Calculated properties

1. trigonal HgCd2SeTe2 in #156: WC calculated energy gap between occupied and unoccupied states 0.000 eV
2. orthorhombic CdHgSeTe in #25, Sb(Te) center, x_Sb = 25%: r²SCAN calculated energy gap between occupied and unoccupied states 0.000 eV
3. hexagonal MoWTe4 in #187, Te(i)⁰ center, 24-site supercell: PBE+D3(BJ) calculated energy gap between occupied and unoccupied states 0.000 eV
4. monoclinic Ga3In4As7 in #8, V(In)⁰ center (site 2 of 4), 42-site supercell: r2SCAN+rVV10 calculated energy gap between occupied and unoccupied states 0.000 eV
5. tetragonal NiSr2TeO6 in #87: GGA-PBEsol (remark: not the ground state) calculated energy gap between occupied and unoccupied states 0.174 eV
6. ZnGeN2 in P3m1: HSE03 calculated energy gap between occupied and unoccupied states 0.128 eV
7. Ge in P-3m1, neutral Ge vacancy, 36-atom cell: DFT-LDA calculated energy gap between occupied and unoccupied states 0.000 eV
8. BiTe in P-3m1, Se substituting for Te (site 2 of 3), 16.7% Se: DFT-LDA calculated energy gap between occupied and unoccupied states 0.164 eV
9. C in Fd-3m, neutral C interstitial, 32-atom cell: GGA-PBEsol calculated energy gap between occupied and unoccupied states 0.610 eV
10. monoclinic Sn4GeSeTe4 in #8: GGA-PBE calculated energy gap between occupied and unoccupied states 0.175 eV
11. trigonal AlGaNP in #156, Sn(Al) center (3-fold site), on 1 of 8 sublattice sites: GGA-PBEsol calculated energy gap between occupied and unoccupied states 0.000 eV
12. CuAu-I ordered GaInAs2, Ge(In) center, on 1 of 8 sublattice sites: GGA-PBEsol calculated energy gap between occupied and unoccupied states 0.000 eV
13. MoWO6, Ta(W) center in a sheet, on 1 of 4 sublattice sites: GGA-PBE calculated energy gap between occupied and unoccupied states 0.000 eV
14. Hf2TiVO8 in Pm: HSE calculated energy gap between occupied and unoccupied states 2.769 eV, highest spin moment of any atom 0.733 μ_B
15. orthorhombic SnSiO4 in #20, P(O) center (site 1 of 2), x_P = 12.5%: HSE06@PBE calculated energy gap between occupied and unoccupied states 2.130 eV, total spin magnetic moment of the cell 1 μ_B, highest spin moment of any atom 0.315 μ_B
16. trigonal Sn3Ge4Si5 in #156: GGA-PBEsol calculated energy gap between occupied and unoccupied states 0.000 eV
17. orthorhombic VHfO4 in #31, Hf(V)⁰ center, 24-site supercell: HSE calculated energy gap between occupied and unoccupied states 2.711 eV, total spin magnetic moment of the cell 3 μ_B, highest spin moment of any atom 1.012 μ_B
18. MoSTe in P-3m1, neutral S vacancy, under -0.8% of biaxial strain in the (0001) plane (on the ordered crystal's own axes), 24-atom cell: B3LYP calculated energy gap between occupied and unoccupied states 0.000 eV
19. trigonal Cd4S3Se in #156, Au(Cd) center (site 4 of 4), x_Au = 25%: PW91 calculated energy gap between occupied and unoccupied states 0.000 eV
20. rhombohedral Li6SbBi in #166, Sn(Bi) center, biaxially strained by -0.5% in the (0001) plane ({111} in cubic notation), substituted fraction 1/4: GGA-PBEsol calculated energy gap between occupied and unoccupied states 0.000 eV
21. trigonal Al2GaIn3Sb6 in #156: r²SCAN calculated energy gap between occupied and unoccupied states 0.143 eV
22. trigonal Hf3SSe5 in #156, Ti(Hf) center (site 1 of 3), on 1 of 12 sublattice sites: PBE+D3(BJ) calculated energy gap between occupied and unoccupied states 0.097 eV
23. rhombohedral Sb2Se2Te in #160, biaxially strained by +2% in the (0001) plane: PW91 calculated energy gap between occupied and unoccupied states 0.100 eV
24. tetragonal ZrCuTlN2 in #115: HSEsol calculated energy gap between occupied and unoccupied states 0.139 eV
25. WMo3Se6Te2 in P3m1, I substituting for Te (site 1 of 2), 1 in 6: PBE+D3(BJ) calculated energy gap between occupied and unoccupied states 0.000 eV
26. tetragonal Co2ZnS4 in #141, Sb(Zn) center, on 1 of 4 sublattice sites: B3LYP (remark: doubtful: the step to a band edge, which was taken from another method's bands, may not hold here) calculated energy gap between occupied and unoccupied states 0.000 eV
27. Cu3In2GaSe6 in P-4m2, neutral In vacancy, 24-atom cell: DFT-LDA calculated energy gap between occupied and unoccupied states 0.000 eV
28. vanadium(IV) fluoride, ultrathin sheet: HSE calculated energy gap between occupied and unoccupied states 3.641 eV, highest spin moment of any atom 0.998 μ_B
29. γ-trisilicon tetranitride, V(Si)⁰ center (4-fold site), 28-site supercell: PBE0 calculated energy gap between occupied and unoccupied states 2.696 eV
30. trigonal SnGe15 in #156, Sn(i)⁰ center, 48-site supercell: AM05 calculated energy gap between occupied and unoccupied states 0.000 eV
31. zinc blende cadmium(II) selenide in #216, Ag(Cd) center, on 1 of 16 sublattice sites: HSEsol calculated energy gap between occupied and unoccupied states 0.000 eV, highest spin moment of any atom 0.097 μ_B
32. orthorhombic SiGe7 in #38: GGA-PBE calculated energy gap between occupied and unoccupied states 0.022 eV